## Si in Fd-3m, interstitial Ru at the perfect 60° dislocation, Burgers vector 1/2⟨110⟩, line along ⟨110⟩, glide plane (111), core structure: glide set, with a 5/7 ring and its core atoms paired along the line, one defect per 15.4 Å of line
HSE06 on r2SCAN geometries results
remark: not checked against measurements
most stable charge state at the dislocation core with the Fermi level at mid-gap: 0.00 e
ground-state charge of the defect in bulk material away from the dislocation, E_F at the middle of the band gap: 0.00 e
+1/0 charge-state transition energy in the bulk crystal, away from the dislocation, referenced to the bulk valence band edge: 0.12 eV
0/-1 charge-state transition energy in the bulk crystal, away from the dislocation, referenced to the bulk valence band edge: 1.14 eV

## GaAs in F-43m, Ge on Ga's site at the As core of the Lomer edge dislocation, Burgers vector 1/2⟨110⟩, line along ⟨110⟩, glide plane (001), core structure: 5/7 ring, one defect per 16.0 Å of line
HSE06 on r2SCAN geometries results
remark: not checked against measurements; the crystal between the cell's cores is strongly sheared
equilibrium charge state q at the dislocation core for E_F = E_VBM + 47% of E_g: 1 e
most stable charge state in the bulk with the Fermi level 47% of the way up the gap: 1 e

## Ge in Fd-3m, Hf on Ge's site at the Lomer edge dislocation, Burgers vector 1/2⟨110⟩, line along ⟨110⟩, glide plane (001), core structure: 5/7 ring, one defect per 16.1 Å of line
HSE06 on r2SCAN geometries results
remark: not checked against measurements; an electronic state is unsure; the crystal between the cell's cores is strongly sheared
equilibrium charge state q at the dislocation core for E_F = E_VBM + 12% of E_g: 0.00 e
most stable charge state in the bulk with the Fermi level 12% of the way up the gap: 0.00 e

## Ca atom dissolved interstitially in amorphous ZrO2, midgap Fermi level
DFT-r2SCAN results
remark: not checked against measurements; a learned potential made the glass
most stable charge state: 2 e

## additional Sb atom dissolved in a-SiC:H (42% H), midgap Fermi level
DD-PBE0 on r2SCAN geometries results
remark: not checked against measurements; the glass is a bond-switching model
most stable charge state: 0.00 e

## K atom dissolved interstitially in amorphous TeO2, midgap Fermi level
PBEsol on r2SCAN geometries results
remark: not checked against measurements; a learned potential made the glass
most stable charge state: 1 e

## Rh atom dissolved interstitially in amorphous La2O3, midgap Fermi level
PBEsol on r2SCAN geometries results
remark: not checked against measurements; a learned potential made the glass
most stable charge state: 1 e

## Zr atom dissolved interstitially in amorphous InGaZnO4, midgap Fermi level
DD-PBE0 on r2SCAN geometries results
remark: not checked against measurements; a learned potential made the glass; the cell was lower at charge +3, which isn't counted
most stable charge state: 4 e

## Rh atom dissolved interstitially in amorphous Si2N2O, midgap Fermi level
DFT-r2SCAN results
remark: not checked against measurements; a learned potential made the glass; no lower charge was tried
most stable charge state: -1 e

## K atom dissolved interstitially in amorphous Ta3N5, midgap Fermi level
DFT-r2SCAN results
remark: not checked against measurements; a learned potential made the glass
most stable charge state: 1 e

## an extra Rh atom in amorphous GeSe2, Fermi level at mid-gap
DFT-r2SCAN results
remark: not checked against measurements; a learned potential made the glass; the guest binds to a flaw of the glass in some cells; an electronic state is unsure
most stable charge state: 0.00 e

## Ni atom dissolved interstitially in amorphous MgAl2O4, midgap Fermi level
DFT-r2SCAN results
remark: not checked against measurements; a learned potential made the glass
most stable charge state: 1 e